Calculated properties

CuIn5Al4F30 (001) (space group P-1, triclinic) by r²SCAN+rVV10 -> semilocal ionisation energy 10.94 eV, semilocal electron affinity 8.72 eV
Cu2NiSiS4 (100) (space group Fmm2, orthorhombic) by DFT (r2SCAN) -> surface energy 0.67 J/m2
Pt3Al2Si4 (0001) (space group P-3m1, trigonal) by RPBE -> adsorption energy of H by RPBE 0.22 eV, adsorption energy of CO by RPBE -0.01 eV, adsorption energy of H less that of CO by RPBE 0.23 eV
TaPt9In2 (space group P-3m1, trigonal) by DFT (r2SCAN) -> bulk modulus 238 GPa
ZrGe8Si3Se24 (1-22) (space group P1, triclinic) by r²SCAN+rVV10 (remark: may be polar) -> surface energy 0.57 J/m2
Ca2PtCuAs2 (11-23) (space group P-6m2, hexagonal) by DFT (r2SCAN) -> work function 3.82 eV
ErPt2Al3 (10-10) (space group P6/mmm, hexagonal) by DFT (r2SCAN) -> surface energy 1.61 J/m2
LaAg3O4 (space group Pm-3n, cubic) by DFT (r2SCAN) -> volume 14.3 Å³/atom
CaAgGe (space group Pnma, orthorhombic) by DFT (r2SCAN) -> bulk modulus 64 GPa
ZrRhGe (111) (space group F-43m, cubic) by DFT (r2SCAN) -> surface energy 1.49 J/m2
VO2F (vanadium dioxide fluoride) (space group P4/n, tetragonal) by r²SCAN+rVV10 -> formation energy -2.64 eV/atom
Hf2In (20-21) (space group P63/mmc, hexagonal) by DFT (r2SCAN) -> surface energy 1.60 J/m2
CaMg6Cu6 (space group Immm, orthorhombic) by DFT (r2SCAN) -> bulk modulus 69 GPa
Co2Cr3O12 (space group Pbcn, orthorhombic) by DFT (r2SCAN) -> volume 12.9 Å³/atom
LiScIrSb (space group F-43m, cubic) by hybrid DFT (HSE06) -> calculated band gap 1.51 eV
TlInTeO6 (11-21) (space group P321, trigonal) by r²SCAN+rVV10 (remark: may be polar) -> surface energy 1.32 J/m2
Y3Ta7O22 (space group P321) by hybrid DFT (HSE06) (remark: without LO-TO splitting) -> highest zone-center phonon 912 cm-1
LaCu2Si2 (space group I4/mmm), (112) surface by DFT (r2SCAN) -> work function 3.97 eV
HfNi4Ag (space group F-43m, cubic) by DFT (r2SCAN) -> volume 12.8 Å³/atom
Y2Co17 (space group P63/mmc) by DFT (r2SCAN) -> calculated band gap 0.00 eV [lab value: Y2Co17 (Th2Zn17 type, R-3m): band gap 0 eV (metallic, no gap)]
KBaZrSbO6 (space group P4/nmm, tetragonal) by DFT (r2SCAN) -> volume 13.7 Å³/atom
MoRu3 (space group P-6m2, hexagonal) by DFT (r2SCAN) -> formation energy 0.06 eV/atom
NaLiMg2Sb2O8 (space group I-4, tetragonal) by DFT (r2SCAN) -> volume 11.9 Å³/atom
LiBaAl3N4 (space group P-1, triclinic) by DFT (r2SCAN) -> bulk modulus 135 GPa
Hf2RuPb2 (space group I4/mmm, tetragonal) by DFT (r2SCAN) -> density 12.46 g/cm³, energy above competing phases 151 meV/atom, cohesive energy 5.17 eV/atom, states at Fermi level 0.70 per eV per atom
Mg3Mn2Ti5N10 (space group P-1, triclinic) by DFT (r2SCAN) -> shear modulus 137 GPa, Young's modulus 332 GPa
Pt5In3 (space group Cmmm, orthorhombic) by DFT (r2SCAN) -> formation energy -0.51 eV/atom
CaY15In15SiO48 (space group P1, triclinic) by hybrid DFT (HSE06) -> calculated band gap 4.32 eV
Ni7Pt4Te (space group I4/mmm) by DFT (r2SCAN) -> formation energy -0.11 eV/atom
CoSn3 (space group Cmce) by DFT (r2SCAN) -> shear modulus 47 GPa, Young's modulus 109 GPa [lab value: CoSn3 (phase not stated): Young's modulus 98.5 GPa]
C-type aluminium metaphosphate by DFT (r2SCAN) -> formation energy -2.55 eV/atom
B1 strontium monoxide by hybrid DFT (HSE06) -> complexity factor of the electrons in HSE06 3.5, electron mass in HSE06, in the lightest direction 0.52 mₑ, electron mass in HSE06, in the heaviest direction 0.52 mₑ, assured complexity factor of the electrons in HSE06 3.5, assured density-of-states mass of the electrons in HSE06 1.19 mₑ, least vertical distance from the electrons' band to the next, near its edge, in HSE06, up to 5 eV 4.46 eV